Calculated properties

Calculations on V4Mn3CaO12 in C2/m with r²SCAN+U yield a current spin polarisation P of 100 %. With r²SCAN, we obtain for Cu4Ce4Cs2S9 in C2/m a current spin polarisation P of 100 %.